Computed values

missing O atom near the interface of a SiO₂ film on Ge(001), 0.5 Å into the amorphous SiO2 from interface 1, total charge +1, reaction: Si-H-Ge → Si-Ge + H on a nearby anion | r²SCAN + harmonic transition-state theory (remark: one path at one site in one model; only H's modes are counted; no tunnelling; not checked against measurements) | factor by which the forward reaction is faster with hydrogen than with deuterium at 125 °C 1.7 | factor by which the forward reaction is faster with hydrogen than with deuterium at 400 °C 1.5
an O vacancy near the interface of Al2O3 on cation-terminated In0.5Ga0.5As(001), 1.0 Å into the amorphous Al2O3 from interface 1, the upper cation-terminated (001) face of In0.5Ga0.5As against Al2O3, total charge 0, reaction: the O vacancy + H2 → 2 H on its cations | r²SCAN + harmonic transition-state theory (remark: one path at one site in one model; only H's modes are counted; no tunnelling; not checked against measurements) | factor by which the forward reaction is faster with hydrogen than with deuterium at 125 °C 2.4 | factor by which the forward reaction is faster with hydrogen than with deuterium at 400 °C 2.1 | factor by which the reverse reaction is faster with hydrogen than with deuterium at 125 °C 2.0 | factor by which the reverse reaction is faster with hydrogen than with deuterium at 400 °C 1.6
near-interface Si dangling bond backed by three O, SiO₂ on Si₀.₅Ge₀.₅(001) strained to Si, 3.6 Å into the amorphous SiO2 from interface 2, total charge 0, reaction: Si-H + HCl → Si-Cl + H2 | r²SCAN + harmonic transition-state theory (remark: one path at one site in one model; only H's modes are counted; no tunnelling; not checked against measurements) | factor by which the forward reaction is faster with hydrogen than with deuterium at 125 °C 2.4 | factor by which the forward reaction is faster with hydrogen than with deuterium at 400 °C 1.9